DFT results

When melt-quenched amorphous Si-H (18 at.% H, balance Si, mass density 2.229 g cm⁻³) is calculated with r2SCAN+rVV10 (remark: a learned potential made the glass), the clamped-ion relative permittivity is 14.4 and the static relative permittivity is 15.8.
When melt-quenched amorphous Hf₀.₆₉Sc₀.₁₆Ti₀.₁₅O₁.₉₂ is calculated with r2SCAN+rVV10 (remark: a learned potential made the glass), the clamped-ion relative permittivity is 4.48 and the static relative permittivity is 20.1.
When melt-quenched amorphous SiOxNy (O:N = 52:48) is calculated with r2SCAN+rVV10 (remark: a learned potential made the glass), the clamped-ion relative permittivity is 3.14 and the static relative permittivity is 6.44.
When melt-quenched amorphous Si₀.₈₂Mg₀.₁₈O₁.₈₂ is calculated with r2SCAN+rVV10 (remark: a learned potential made the glass), the clamped-ion relative permittivity is 2.25 and the static relative permittivity is 4.68.
We ran r2SCAN+rVV10 on amorphous B42Zn40Si18 oxide (remark: a learned potential made the glass) and found that its clamped-ion relative permittivity is 2.80 and its static relative permittivity is 7.28.
When melt-quenched amorphous Ge₀.₅Te₀.₂₃Se₀.₂₇ is calculated with r2SCAN+rVV10 (remark: a learned potential made the glass), the clamped-ion relative permittivity is 15.8 and the static relative permittivity is 30.1.
When amorphous In60Zn27Ga13 oxide is calculated with r2SCAN+rVV10 (remark: a learned potential made the glass), the clamped-ion relative permittivity is 4.38 and the static relative permittivity is 15.4.
When melt-quenched amorphous SiCaOxNy (Si:Ca = 62:38, O:N = 78:22) is calculated with r2SCAN+rVV10 (remark: a learned potential made the glass), the clamped-ion relative permittivity is 2.85 and the static relative permittivity is 8.48.
When melt-quenched amorphous C-B-H (28 at.% B and 7 at.% H, balance C, mass density 3.063 g cm⁻³) is calculated with r2SCAN+rVV10 (remark: a learned potential made the glass; the glass is under strong stress), the clamped-ion relative permittivity is 12.0 and the static relative permittivity is 15.5.
We ran r2SCAN+rVV10 on melt-quenched amorphous Hf₀.₅₃Zr₀.₃₄Ti₀.₁₃O₂ (remark: a learned potential made the glass) and found that its clamped-ion relative permittivity is 4.62 and its static relative permittivity is 21.9.
When melt-quenched amorphous In₀.₇Sn₀.₁₈W₀.₁₂O₁.₇₇ is calculated with r2SCAN+rVV10 (remark: a learned potential made the glass), the clamped-ion relative permittivity is 4.44 and the static relative permittivity is 18.6.
When amorphous Sb25Si20Ge13Se42 is calculated with r2SCAN+rVV10 (remark: a learned potential made the glass), the clamped-ion relative permittivity is 9.65 and the static relative permittivity is 12.8.
When amorphous Zr50Nb35Ti15 oxide is calculated with r2SCAN+rVV10 (remark: a learned potential made the glass), the clamped-ion relative permittivity is 4.93 and the static relative permittivity is 24.8.
When melt-quenched amorphous Zn₀.₇Zr₀.₂₂In₀.₀₈O₁.₂₆ is calculated with r2SCAN+rVV10 (remark: a learned potential made the glass), the clamped-ion relative permittivity is 4.26 and the static relative permittivity is 16.8.
When melt-quenched amorphous Ge₀.₁₄Se₀.₈₆ is calculated with r2SCAN+rVV10 (remark: a learned potential made the glass), the clamped-ion relative permittivity is 6.81 and the static relative permittivity is 8.41.
When melt-quenched amorphous La₀.₃₅Al₀.₃₃Hf₀.₃₂O₁.₆₆ is calculated with r2SCAN+rVV10 (remark: a learned potential made the glass), the clamped-ion relative permittivity is 3.79 and the static relative permittivity is 18.5.